HSE06 run on substitutional defect Co_Se in an unsupported 2H-WSe₂ sheet one monolayer thick (remark: a hybrid suits the metal reservoir poorly; a lower bound, as the guest's own compounds aren't counted; not checked against measurements) finished: formation enthalpy of the neutral defect, ΔHf(q = 0), W-rich, Co chemical potential set by hcp Co = 2.44 eV, formation enthalpy of the neutral defect, ΔHf(q = 0), Se-rich, Co chemical potential set by hcp Co = 3.41 eV
rev-vdW-DF2 run on substitutional defect Co_Mo in an unsupported 2H-MoSe₂ sheet one monolayer thick (remark: not checked against measurements) finished: neutral defect formation energy referenced to hcp Co and bcc Mo = 3.20 eV
r²SCAN+rVV10 run on O substituting for S in free-standing monolayer 1T-ZrS₂ (remark: not checked against measurements) finished: formation energy of the neutral defect, referenced to O₂ gas and α-S = -2.47 eV
r²SCAN+rVV10 run on substitutional defect Ni_Mo in an unsupported 2H-MoS₂ sheet one monolayer thick (remark: not checked against measurements) finished: formation energy in the neutral charge state with chemical potentials from fcc Ni and bcc Mo = 4.65 eV